First-principles data

CaCoFeP₂ (100) (I4̄m2, no. 119), d_slab = 7.6 Å by DFT-PBE (remark: doubtful) -> mean NN distance 2.301 Å, distance between the top and bottom atomic planes of the slab 6.254 Å, minimum interatomic distance 2.106 Å
TaWSe4 (Pmmn), sheet, 2 layers by PBE+D3(BJ) -> mean NN distance 2.551 Å, separation of the outermost nuclei along the surface normal 9.754 Å, average interlayer spacing 6.330 Å
rock-salt BaS (Fm-3m), (110) surface, 17.8 Å film by DFT (LDA) -> mean NN distance 3.068 Å, distance between the top and bottom atomic planes of the slab 15.38 Å, minimum interatomic distance 3.012 Å
S₂Zr (P3̄m1, no. 164), 2D slab, layer count 2 by PBE+D3(BJ) -> mean NN distance 2.559 Å, separation of the outermost nuclei along the surface normal 8.669 Å, average interlayer spacing 5.745 Å
SSeSi (P3m1, no. 156), 2D slab, layer count 2 by r2SCAN+D3(BJ) -> mean NN distance 2.368 Å, separation of the outermost nuclei along the surface normal 8.757 Å, average interlayer spacing 6.025 Å
AgAl₃ (001) (C2/m, no. 12), d_slab = 14.4 Å by DFT-PBEsol -> mean NN distance 2.741 Å, distance between the top and bottom atomic planes of the slab 13.17 Å, minimum interatomic distance 2.662 Å
chalcopyrite AlCuTe₂ (110), d_slab = 4.3 Å by DFT-PBE -> mean NN distance 2.559 Å, distance between the top and bottom atomic planes of the slab 3.157 Å, minimum interatomic distance 2.515 Å
NiPt (112̄0) (R3̄m, no. 166), d_slab = 5.4 Å by DFT-PBE -> mean NN distance 2.527 Å, distance between the top and bottom atomic planes of the slab 4.005 Å, minimum interatomic distance 2.495 Å
InN₂Sc, (110) slab, film thickness ~9 Å, {100}-oriented with respect to the parent cubic axes, Ga in place of the outermost Sc by DFT-PBEsol -> mean NN distance 2.188 Å, separation of the outermost nuclei along the surface normal 6.976 Å, shortest interatomic distance between a substituted site and the remainder of the film 2.025 Å
AlCo (100) (Pmmn, no. 59), d_slab = 6.7 Å by DFT-PBE -> mean NN distance 2.436 Å, distance between the top and bottom atomic planes of the slab 5.609 Å, minimum interatomic distance 2.407 Å
AsGe₅P₅Si (Cm, no. 8), 2D slab, 1L by PBE+D3(BJ) -> mean NN distance 2.340 Å, separation of the outermost nuclei along the surface normal 5.009 Å, cell length a 3.626 Å, length of lattice vector b 21.18 Å
NbO₄Y (001) (P2/c, no. 13), d_slab = 10.5 Å by DFT-r2SCAN -> mean NN distance 1.944 Å, distance between the top and bottom atomic planes of the slab 9.949 Å, minimum interatomic distance 1.831 Å
fcc Fe (001), d_slab = 14.0 Å by DFT-PBE (remark: not the ground state) -> mean NN distance 2.463 Å, minimum interatomic distance 2.463 Å
beta-N₄Sn₃ (0001), d_slab = 3.5 Å by DFT-PBE -> mean NN distance 2.037 Å, distance between the top and bottom atomic planes of the slab 3.038 Å, minimum interatomic distance 2.023 Å
As₂In₅PSb₂ (112̄0) (R3m, no. 160), d_slab = 4.5 Å by DFT-PBE -> mean NN distance 2.655 Å, distance between the top and bottom atomic planes of the slab 3.229 Å, minimum interatomic distance 2.518 Å
monoclinic InSe, 2D slab, layer count 2 by PBE+D3(BJ) -> mean NN distance 2.684 Å, separation of the outermost nuclei along the surface normal 7.911 Å, average interlayer spacing 4.610 Å
PbTi₃ (0001) (P6₃/mmc, no. 194), d_slab = 9.4 Å by DFT (LDA) -> mean NN distance 2.750 Å, distance between the top and bottom atomic planes of the slab 7.765 Å, minimum interatomic distance 2.695 Å
MgO₂Zn (112̄0) (P3m1, no. 156), d_slab = 4.9 Å by DFT-PBEsol -> mean NN distance 1.904 Å, distance between the top and bottom atomic planes of the slab 3.282 Å, minimum interatomic distance 1.861 Å
Ge₂NiPd (010) (P2₁/m, no. 11), d_slab = 7.0 Å by DFT-PBEsol -> mean NN distance 2.349 Å, distance between the top and bottom atomic planes of the slab 5.174 Å, minimum interatomic distance 2.281 Å
MoSi₂Ti (100) (Imm2, no. 44), d_slab = 7.7 Å by DFT-PBEsol -> mean NN distance 2.514 Å, distance between the top and bottom atomic planes of the slab 6.032 Å, minimum interatomic distance 2.448 Å
InTe, (110) slab, thickness of about 11 Å, with substitution of the outermost In by Ge by DFT-PBE -> mean NN distance 2.962 Å, separation of the outermost nuclei along the surface normal 8.559 Å, shortest interatomic distance between a substituted site and the remainder of the film 2.858 Å
GeSb₂Se₂Te₂ (R3m, no. 160), 2D slab, 1L by rev-vdW-DF2 -> mean NN distance 2.868 Å, separation of the outermost nuclei along the surface normal 10.77 Å, cell length a 4.124 Å
GeNi₂Si (010) (Pmn2₁, no. 31), d_slab = 16.0 Å by DFT-PBE -> mean NN distance 2.327 Å, distance between the top and bottom atomic planes of the slab 15.23 Å, minimum interatomic distance 2.267 Å
As₃F₃Ni₂P₂ (Cm, no. 8), 2D slab, layer count 2 by rev-vdW-DF2 -> mean NN distance 1.997 Å, separation of the outermost nuclei along the surface normal 10.39 Å, average interlayer spacing 6.675 Å